DFT results

r2SCAN+rVV10 run on WSiC2 (P3m1), (11-20) surface, 6.2 Å film finished: N(E) within ~0.2 eV of EF = 0.254 states/eV per atom